Simulation summary

crystal; space group; case; functional; remark; result
tetragonal Ti4Al5; I4/mmm; (101)-oriented surface; r2SCAN; -; surface energy 1.9 J/m²
orthorhombic Cs2CdTe2; Ibam; -; HSE06; -; volume 47 Å³ per atom
rhombohedral ZnAlPSe; R3m; -; HSEsol; without LO-TO splitting; top optical phonon 447 cm⁻¹
tetragonal zirconium silicate; I41/amd; carriers: electrons; PBEsol, with the gap widened to HSE06's; -; "electronic permittivity with the gap widened to HSE06's 3.7; static permittivity with the gap widened to HSE06's 12.5"
trigonal TlFeMo2O8; P-3; -; r2SCAN+U; without LO-TO splitting; top optical phonon 971 cm⁻¹
monoclinic Al4TiO8; C2/m; -; r2SCAN; -; lattice thermal conductivity in its best direction at 300 K by the Boltzmann equation in r2SCAN 30.71 W/(m K)
HfTi3O8; P2/c; -; HSE06; -; "calculated least direct gap 4.60 eV; calculated band gap with spin-orbit coupling 4.48 eV; density 5.85 g/cm³; energy above competing phases 40 meV/atom"
monoclinic Cu2ZnGeTe3S; Cm; -; r2SCAN; -; "density 5.69 g/cm³; energy above competing phases 60 meV/atom; cohesive energy 3.15 eV/atom"